DFT results

| formula | case | method | remark | result |
|---|---|---|---|---|
| SiCl₂* → SiCl* + Cl* on the Si-terminated NiSi₂(111) surface | - | optB88-vdW//rev-vdW-DF2 | not checked against measurements | reaction energy at infinite separation of the adsorbed species -0.19 eV |
| clean (110) surface of molybdenum | chlorotrimethylsilane adsorbed, 1.12 nm² cell, gas at 10 Pa | transition-state theory on r²SCAN+rVV10 | - | log10 of the equilibrium fractional coverage by the intact molecule at 250 °C, ignoring reactions -4.6 |
| amorphous Ga2O3 | O atom (bonded to 3 Ga; 3.68 Å from the defect) at an O vacancy (charge +2; the missing O was bonded to 3 Ga; nearest metals Ga at 2.4 Å, Ga at 2.5 Å, Ga at 2.6 Å, Ga at 3.5 Å and Ga at 3.5 Å) | LAK on r²SCAN geometries | such values missed their lab check; a learned potential made the glass; includes a lasting rearrangement of the glass | ¹⁷O quadrupolar coupling constant C_Q 3.45 MHz |
| rock salt-type AlN:Mg,Zr (25% Mg, 25% Zr, relative to all cations) | stress-free, one quasi-random Al24Mg12Zr12N48 cell | r²SCAN+rVV10 | not checked against measurements | unit-cell dimension a 4.292 Å |